Computed values

orthorhombic silver sesquioxide (Ag2O3) in Fdd2, (010) face, 12.9-Å-thick slab by r2SCANh+D4 (remark: doubtful: the step to a band edge, which was taken from another method's bands, may not hold here) → calculated Eg (direct) 1.186 eV
VTaO4 in Cmmm by DFT-PBEsol → DOS near EF (about ±0.2 eV) 0.546 states/eV per atom, spin polarisation near the Fermi level 88.84 %, largest single-site spin moment (m_max) 1.361 μB
trigonal InGaPAs in P3m1, neutral missing As atom (VAs) (next to 3 Ga and 1 In), supercell size: 32 atoms by DFT-PBE → avg. 1NN radial relaxation around the defect (+ outward, − inward) -0.068 Å, maximum host-atom displacement 0.625 Å
orthorhombic Si4C3Ge in Pmm2, substitutional Ga on the Si site (GaSi) (next to 2 C), site fraction 1/16 by TPSS → DOS near EF (about ±0.4 eV) 0.071 states/eV per atom
monoclinic yttrium orthoniobate (YNbO4) in P2/c, (001) face, 10.5-Å-thick slab by MACE-MPA-0+D3(BJ) (machine-learned potential) → E_surf 1.1 J/m2
hexagonal LaYAl6 in P-6m2, neutral missing La atom (VLa), 48-site supercell, all Δμ = 0 relative to the elemental phases by DFT-PBEsol → defect formation energy 3.4 eV
monoclinic In2GaAs2Sb in Cm, neutral antisite Sb on the As sublattice (SbAs), supercell size: 30 atoms by DFT (LDA) → calculated HOMO-LUMO energy gap ΔEHL 0.000 eV
TaNbC2 in P-6m2, (11-20) surface, 5.6 Å film by PET-OMat-S (machine-learned potential) → E_surf 1.9 J/m2